crystal; system; functional; remark; result
the reaction Mo((CH3)3CNH)(NH2)* + H* → Mo(NH2)* + (CH3)3CNH2* on Mo/N-terminated β-Mo2N(001); -; RPBE//rev-vdW-DF2; "the program warned about an electronic state; only an estimate, as no saddle converged"; barrier height from the separately adsorbed reactants 1.64 eV
amorphous indium gallium oxide with an atomic In:Ga ratio of 1:1; "In atom (bonded to 5 O; 3.66 Å from the defect) at interstitial H (charge -1; as a hydroxyl; nearest metals Ga at 2.4 Å, Ga at 2.5 Å, In at 2.7 Å, In at 2.7 Å and Ga at 2.7 Å)"; r²SCAN; "not checked against measurements; a learned potential made the glass; metals trap two of the electrons, and in HSE06 such forms are almost never as stable as charge +1; includes a lasting rearrangement of the glass; without the cell's charged background, about 0.2 eV higher per unit of positive charge; with the core hole its sign may differ"; "initial-state In 1s core-level shift (CLS) from the mean In binding energy in the defect-free film -0.48 eV; initial-state indium 1s core-electron binding energy minus that of the same atom without the defect 0.00 eV"
Si(111) surface with each topmost Si atom bonded to one H atom; etch step (*Si)3SiH + I(g) → (*Si)3Si• + HI(g) (I• taking H), 1.15 nm² cell; rev-vdW-DF2//r²SCAN+rVV10; "not checked against measurements; without the halogen atom's spin-orbit coupling"; "reactant adsorption energy (negative if bound) -0.59 eV; energy of the separated products relative to the separated reactants 0.04 eV"
gaseous AlCl(SH); name: chloro(sulfanyl)aluminium; binary-encounter-Bethe (BEB) theory on Hartree-Fock orbitals with an ωB97M-V threshold; not checked against measurements; "total electron-impact ionization cross section at 10 eV 0.299 Å²; total electron-impact ionization cross section at 12 eV 0.816 Å²; total electron-impact ionization cross section at 15 eV 2.29 Å²; total electron-impact ionization cross section at 20 eV 4.99 Å²; total electron-impact ionization cross section at 30 eV 8.09 Å²; total electron-impact ionization cross section at 50 eV 10.1 Å²"
reaction Ir(CH2CHCHCH2)Cp(g) → Ir(s) + 25/4 C(s) + 11/4 CH4(g); -; rev-vdW-DF2; this method missed its lab check, putting depositions too far uphill; "reaction energy (electronic) -5.25 eV; Gibbs reaction energy at 200 °C, all gases at 1 bar each -6.23 eV; Gibbs reaction energy at 300 °C, all gases at 1 bar each -6.42 eV; Gibbs reaction energy at 400 °C, all gases at 1 bar each -6.59 eV"
single Mo adatom on W(110) with Ge in a quarter of its top layer; -; RPBE; "not checked against measurements; the adatom is metastable, as it's lower once it enters or rearranges the surface; the added element's arrangement is assumed"; "hopping diffusion barrier E_hop along the lowest-barrier direction 0.871 eV; exchange diffusion barrier with a surface atom 0.315 eV"
pair of neutral C and Tl atoms in vacuum; lowest electronic state found, relative to the separate atoms; scalar-relativistic ωB97M-V; "not checked against measurements; lacks spin-orbit coupling, which matters here"; "interatomic potential at 1.4 Å 8.101 eV; interatomic potential at 1.5 Å 4.410 eV; interatomic potential at 1.6 Å 2.073 eV; interatomic potential at 1.8 Å -0.893 eV; interatomic potential at 2 Å -2.185 eV"
amorphous Al2O3 with 7.2 OH per nm²; 1,3-dimethylimidazol-2-ylidene adsorbed, 1.11 nm² cell; transition-state theory on ωB97M-V//r²SCAN+rVV10; "not checked against measurements; one patch of a glass that a learned potential made; the slab has a lower form"; "k_B T² d ln k_des/dT for molecular desorption at 250 °C 1.78 eV; log10 of the rate constant for non-dissociative desorption in s⁻¹ at 150 °C -3.2; log10 of the rate constant for non-dissociative desorption in s⁻¹ at 250 °C 0.9; log10 of the rate constant for non-dissociative desorption in s⁻¹ at 350 °C 3.6; log10 of the rate constant for non-dissociative desorption in s⁻¹ at 450 °C 5.6"
amorphous TiO2 surface bearing 4.1 OH groups per nm²; reaction HfCl4 → HfCl3* + Cl*, 1.46 nm² cell; ωB97M-V//r²SCAN+rVV10; "r2SCAN+rVV10 missed its lab check on barriers; one patch of a glass that a learned potential made"; "E_a from the adsorbed state 0.67 eV; energy of the transition state with respect to the separated reactants -1.54 eV"
NH2- and NH-covered beta-phase Si3N4(0001) (6.0 and 6.0 per nm², respectively); adsorbed product of the step N-InMe2* + NH3 → N-InMe(NH2)* + CH4 (earlier: InMe3 binds at N-H and loses Me as CH4), coverage 0.67 per nm²; r²SCAN on r²SCAN+rVV10 geometries; the product may have lower forms; ΔVL on adsorption with respect to the adsorbate-free substrate 0.23 eV
elementary step CHCHCHCCH* → CHCHCH* + CHC* on Si-terminated IrSi(011) (b < a < c setting); -; harmonic transition-state theory on optB88-vdW//rev-vdW-DF2; the same calculation in rev-vdW-DF2 missed its lab check on barriers; "log10 k_fwd (s⁻¹) at 200 °C 0.2; log10 k_fwd (s⁻¹) at 300 °C 2.6; log10 k_fwd (s⁻¹) at 400 °C 4.3; common logarithm of the rate constant of the back reaction in s⁻¹ per site, at 300 °C and unit coverages 6.3"
C migration toward the interior of CoAl at its Al/Co-terminated (110) facet; 1.5 C atoms/nm², from its most stable site up to 2.15 Å deep to that 2.15 to 4.3 Å deep; rev-vdW-DF2; not checked against measurements; "effective barrier for the overall process, ZPE not included 2.34 eV; shift in activation energy due to zero-point vibrations -0.02 eV; frequency factor at 300 °C 8.2e+12 s⁻¹"